{"formula": "2H-MoSe2", "sg": "P63/mmc", "case": "Nb on Mo's site", "xc": "r2SCAN+rVV10 with HSE06 band edges + a hydrogenic model with r2SCAN's band mass", "remark": "less sure for a partly filled d or f shell; this method missed its lab check", "(−/0) level relative to the valence band maximum [eV]": 0.08, "(−/0) level's depth below the conduction band minimum [eV]": 1.31}
{"formula": "α-Al2O3", "sg": "R-3c, No. 167", "case": "C-for-O substitution (C(O))", "xc": "DD-RSH-CAM", "remark": "the host's gap may be too wide", "(0/4+) level relative to the valence band maximum [eV]": 4.16, "(0/4+) level's depth below the conduction band minimum [eV]": 5.82, "(−/0) level relative to the valence band maximum [eV]": 5.10, "(−/0) level's depth below the conduction band minimum [eV]": 4.88, "(2−/−) level relative to the valence band maximum [eV]": 6.92, "(2−/−) level's depth below the conduction band minimum [eV]": 3.06}
{"formula": "cubic diamond (C)", "case": "Mg–As complex (Mg(C)–As(C)), in its lowest form at each charge", "xc": "DD-r2SCAN", "(−/0) level relative to the valence band maximum [eV]": 3.42, "pressure derivative of the (0/-1) level position above the valence-band maximum [meV/GPa]": 8, "d[E_C − ε(0/-1)]/dP [meV/GPa]": -3}
{"formula": "interstitial Ni atom in amorphous hydrogenated silicon carbonitride, a-SiCN:H, containing 39 at.% H", "case": "mean over cells' lowest sites", "xc": "PBEsol on r2SCAN geometries", "remark": "not checked against measurements; the glass is a bond-switching model; this method may prefer other sites", "(+/2+) level relative to the valence band maximum [eV]": 0.07}
{"formula": "monoclinic HfO2", "sg": "P21/c, No. 14", "case": "S-for-O substitution (S(O)), on the 4e site with 3 Hf + 1 O neighbours at a mean 2.19 Å", "xc": "HSE06 hybrid DFT", "remark": "the host's gap may be too narrow", "(2+/4+) level relative to the valence band maximum [eV]": 1.50, "(2+/4+) level's depth below the conduction band minimum [eV]": 4.18, "(0/2+) level relative to the valence band maximum [eV]": 2.01, "(0/2+) level's depth below the conduction band minimum [eV]": 3.67}
{"formula": "O interstitial in amorphous In-Ga-Zn-O (In:Ga:Zn = 1:2:1)", "case": "at a site where it rests at charge 0 as a peroxide ion, with O bonded to Ga at 1.97 Å, Zn at 2.06 Å, and O bonded to In at 2.15 Å, In at 2.16 Å", "xc": "HSE06 hybrid DFT", "remark": "a learned potential made the glass; not checked against measurements, and a related check on crystals missed; one site in one model", "(2−/0) level relative to the valence band maximum [eV]": 1.93}
{"formula": "cubic SrTiO3", "case": "Co-for-Ti substitution (Co(Ti))", "xc": "r2SCAN with HSE06 band edges", "remark": "less sure for a partly filled d or f shell; the host's gap is unsure; this method missed its lab check", "(+/2+) level relative to the valence band maximum [eV]": 0.65, "(+/2+) level's depth below the conduction band minimum [eV]": 2.68, "(0/+) level relative to the valence band maximum [eV]": 0.91, "(0/+) level's depth below the conduction band minimum [eV]": 2.42, "(−/0) level relative to the valence band maximum [eV]": 1.18, "(−/0) level's depth below the conduction band minimum [eV]": 2.15}
{"formula": "4H-SiC", "case": "Be-for-C substitution (Be(C)), on the quasi-cubic site of C, net spin 0 μB at charge +4 and 1 μB at charge +3", "xc": "r2SCAN meta-GGA", "remark": "it has rearranged away from the named sites; an unsure charge correction; this method missed its lab check", "(3+/4+) level relative to the valence band maximum [eV]": 0.29, "(3+/4+) level's depth below the conduction band minimum [eV]": 2.32}
{"formula": "cubic Sc2O3", "sg": "Ia-3, No. 206", "case": "Sc vacancy defect (Vac(Sc)), in its lowest form at each charge", "xc": "HSE06 hybrid DFT", "remark": "its two charges lie on unlike sites or axes; not checked against measurements", "(3−/0) level relative to the valence band maximum [eV]": 1.79, "pressure derivative of the (0/-3) level position above the valence-band maximum [meV/GPa]": 13, "d[E_C − ε(0/-3)]/dP [meV/GPa]": -5}
{"formula": "zinc-blende AlSb", "case": "W-for-Al substitution (W(Al))", "xc": "HSE06 hybrid DFT", "remark": "spin-orbit coupling matters here, and is left out; less sure for a partly filled d or f shell", "(0/+) level relative to the valence band maximum [eV]": 0.76, "(0/+) level's depth below the conduction band minimum [eV]": 0.99, "(−/0) level relative to the valence band maximum [eV]": 1.17, "(−/0) level's depth below the conduction band minimum [eV]": 0.59}
{"formula": "Sn atom inserted into amorphous SiO2", "case": "mean over cells' lowest sites", "xc": "PBEsol on r2SCAN geometries", "remark": "not checked against measurements; a learned potential made the glass", "(+/2+) level relative to the valence band maximum [eV]": 2.41, "(0/+) level relative to the valence band maximum [eV]": 3.07}
{"formula": "NH2 substituting for S in freestanding monolayer 2H-MoS2", "xc": "rev-vdW-DF2", "remark": "such values missed their lab check", "(0/+) level relative to the valence band maximum [eV]": 0.69, "(0/+) level's depth below the conduction band minimum [eV]": 1.04, "vacuum-referenced (+1/0) charge transition level [eV]": -5.47, "(−/0) level relative to the valence band maximum [eV]": 1.71, "(−/0) level's depth below the conduction band minimum [eV]": 0.02, "vacuum-referenced (0/-1) charge transition level [eV]": -4.45}
{"formula": "ordered Hf0.5Zr0.5O2", "sg": "Cmmm, No. 65", "case": "Sb-for-Zr substitution (Sb(Zr))", "xc": "G₀W₀@r2SCAN + r2SCAN relaxation energies", "remark": "the host's gap may be too narrow; not converged with the cell's size; not checked against measurements", "(−/+) level relative to the valence band maximum [eV]": 3.61}
{"formula": "cuprite (Cu2O)", "case": "Zn-for-Cu substitution (Zn(Cu))", "xc": "HSE06 hybrid DFT", "remark": "spin-orbit coupling matters here, and is left out; a charge may not be stable; this method missed its lab check", "(−/0) level relative to the valence band maximum [eV]": 1.92, "(−/0) level's depth below the conduction band minimum [eV]": 0.11}
{"formula": "MgO", "sg": "Fm-3m", "case": "Os on Mg's site, in its lowest form at each charge", "xc": "HSE06 hybrid DFT", "remark": "not checked against measurements", "(0/+) level relative to the valence band maximum [eV]": 3.54, "pressure derivative of the (+1/0) level position above the valence-band maximum [meV/GPa]": -3, "d[E_C − ε(+1/0)]/dP [meV/GPa]": 67}
{"formula": "added molybdenum atom in amorphous SiOₓ at x = 1.5", "case": "mean over cells' lowest sites", "xc": "r2SCAN+rVV10 on r2SCAN geometries", "remark": "not checked against measurements; the glass is a bond-switching model", "(0/+) level relative to the valence band maximum [eV]": 0.49}
{"formula": "cubic Y2O3", "case": "Se-for-O substitution (Se(O))", "xc": "r2SCAN with HSE06 band edges + a polaron self-interaction correction", "remark": "a charge may not be stable; the host's gap may be too narrow; the carriers probably lie mostly on the host's atoms", "(0/+) level relative to the valence band maximum [eV]": 1.96, "(0/+) level's depth below the conduction band minimum [eV]": 3.69}
{"formula": "substitutional defect H_Se in an unsupported InSe sheet one monolayer thick", "xc": "r2SCAN+rVV10", "remark": "such values missed their lab check", "(0/+) level relative to the valence band maximum [eV]": 1.11, "(0/+) level's depth below the conduction band minimum [eV]": 0.96, "vacuum-referenced (+1/0) charge transition level [eV]": -5.16, "(−/0) level relative to the valence band maximum [eV]": 1.49, "(−/0) level's depth below the conduction band minimum [eV]": 0.59, "vacuum-referenced (0/-1) charge transition level [eV]": -4.78}
{"formula": "wurtzite GaN", "sg": "P63mc", "case": "Al on Ga's site next to interstitial H, in its lowest form at each charge", "xc": "DD-r2SCAN", "remark": "not checked against measurements", "(−/+) level relative to the valence band maximum [eV]": 2.97, "pressure derivative of the (+1/-1) level position above the valence-band maximum [meV/GPa]": -10, "d[E_C − ε(+1/-1)]/dP [meV/GPa]": 48}
{"formula": "zinc-blende ZnTe", "case": "interstitial Al (Al(i))", "xc": "r2SCAN+rVV10 with HSE06 band edges", "remark": "a lower state may be missing; the guest may have taken a host atom's site; spin-orbit coupling matters here, and is left out", "(+/2+) level relative to the valence band maximum [eV]": 0.57, "(+/2+) level's depth below the conduction band minimum [eV]": 1.75}
{"formula": "InGaZnO4", "sg": "P2/m, No. 10", "case": "vacancy–Sn complex (Vac(O)–Sn(Ga)), with its cations ordered, in its lowest form at each charge", "xc": "r2SCAN meta-GGA", "remark": "the pair may not be bound; its two charges lie on unlike sites or axes; not checked against measurements", "(+/3+) level relative to the valence band maximum [eV]": 0.10, "pressure derivative of the (+3/+1) level position above the valence-band maximum [meV/GPa]": -51, "d[E_C − ε(+3/+1)]/dP [meV/GPa]": 71}
{"formula": "tetragonal BaTiO3", "sg": "P4mm, No. 99", "case": "Si-for-Ba substitution (Si(Ba))", "xc": "r2SCAN with HSE06 band edges", "remark": "the perfect host is probably unstable at 0 K; the host's gap is unsure", "(+/2+) level relative to the valence band maximum [eV]": 2.78, "(+/2+) level's depth below the conduction band minimum [eV]": 0.52, "(0/+) level relative to the valence band maximum [eV]": 3.25, "(0/+) level's depth below the conduction band minimum [eV]": 0.06}
{"formula": "single Mo atom inserted into an amorphous SiN:H network with 20 at.% H", "case": "mean over cells' lowest sites", "xc": "DD-PBE0 on r2SCAN geometries", "remark": "not checked against measurements; the glass is a bond-switching model", "(+/2+) level relative to the valence band maximum [eV]": 1.93}
{"formula": "Re on W's site in free-standing monolayer WSi2N4", "xc": "r2SCAN+rVV10+SOC", "remark": "depends on the cell's size; such values missed their lab check", "(0/+) level relative to the valence band maximum [eV]": 1.62, "(0/+) level's depth below the conduction band minimum [eV]": 0.61, "vacuum-referenced (+1/0) charge transition level [eV]": -3.60}